DFT results

Cu$_{3}$PSe$_{2}$S$_{2}$ (space group Pmn2$_{1}$, No. 31), Ru incorporated on the P sublattice by the study of a defect in HSE06 (in r2SCAN's lattice) → defect's donor level by HSE06, below the conduction-band bottom 1.72 eV, defect's acceptor level by HSE06, above the valence-band top 0.69 eV, defect's deepest level by HSE06, from the nearer band edge 0.69 eV